Simulation summary

Formula  Space group  Case  Functional  Remark  ΔE_sub [eV]
magnesium sesquicarbide  C2/m  nitrogen-for-carbon substitution (5-fold site), on 1 of 36 sublattice sites  optB88-vdW  doubtful: it includes the strain energy of another functional's geometry  -0.80
In4Te2SeS  R3m  phosphorus-for-tellurium substitution (site 2 of 2), on 1 of 8 sublattice sites  HSE06+D3(BJ)  doubtful: it includes the strain energy of another functional's geometry  1.50
IrCaB  C2/m  hafnium-for-calcium substitution, on 1 of 12 sublattice sites  DFT-PBEsol  -  0.81
Cd4SiSe6  Cc  In substituting for Si, 1 in 4  SevenNet-0+D3(BJ) (machine-learned potential)  -  1.05
hexagonal WSi2  P6222  Ir substituting for W, 1 in 9  DFT-PBEsol  -  1.57
Heusler SnPd2Sc  Fm-3m  tantalum-for-scandium substitution, on 1 of 8 sublattice sites  SevenNet-l3i5 (machine-learned potential)  -  1.89
PtSnNbS6  P3m1  aluminum-for-platinum substitution, on 1 of 4 sublattice sites  r2SCAN+rVV10  -  -1.23
Mo3S4  R-3  Mn substituting for Mo, 1 in 12  DFT-r2SCAN  -  0.58
A15 trimolybdenum silicide  Pm-3n  antimony-for-silicon substitution, on 1 of 8 sublattice sites  SCAN+rVV10  doubtful: it includes the strain energy of another functional's geometry  1.73
MoW3Se4Te4  P-6m2  tantalum-for-molybdenum substitution, on 1 of 4 sublattice sites  rVV10  -  -0.67
Rh2Sr2GeSi  P4mm  calcium-for-strontium substitution (next to 4 Rh and 4 Si), on 1 of 8 sublattice sites  SevenNet-0 (machine-learned potential)  doubtful: it relaxed to a cell whose proportions differ from the given one's by over 8%  -0.21
Cr3HfTi2N6  P3m1  Mn substituting for Cr (site 1 of 3), 1 in 12  DFT-r2SCAN  -  0.54